{"formula": "Au5Sn7", "sg": "C2/m", "xc": "r²SCAN", "nearest neighbours (Au–Sn) [Å]": 2.73}
{"formula": "Al₂Cu₅Mn", "sg": "P4/mmm", "xc": "r²SCAN", "electrons per atom (filled shells, Mn 3d)": 5.6, "band centre from the Fermi level (filled shells, Mn 3d) [eV]": -3.19, "electrons per atom (filled shells, Cu 3d)": 9.7, "band centre from the Fermi level (filled shells, Cu 3d) [eV]": -3.59, "electrons per atom (filled shells, Al 3p)": 2.9, "band centre from the Fermi level (filled shells, Al 3p) [eV]": -3.81}